{"compound": "TaW3S3Se5", "space_group": "No. 6", "system": "v_S^× (site 1 of 3), 24-atom cell", "method": "HSE06+D3(BJ)", "electronic DOS in a window of about ±0.4 eV centered on the Fermi energy [states/eV per atom]": 0.127}
{"compound": "PtPbAsO6", "space_group": "No. 149", "method": "DFT (PBEsol)", "electronic DOS in a window of about ±0.4 eV centered on the Fermi energy [states/eV per atom]": 0.397}
{"compound": "YRh7", "space_group": "Fm-3m", "method": "r2SCAN meta-GGA", "electronic DOS in a window of about ±0.4 eV centered on the Fermi energy [states/eV per atom]": 0.984}
{"compound": "Co-Pt compound CoPt4", "space_group": "No. 139", "system": "Fe_Co, 1 in 5", "method": "SOGGA", "electronic DOS in a window of about ±0.4 eV centered on the Fermi energy [states/eV per atom]": 1.251, "spin polarization P close to the Fermi level [%]": -13.82, "M_tot per cell [Bohr magnetons]": 15.32, "maximum spin magnetic moment on a single atom [Bohr magnetons]": 3.046}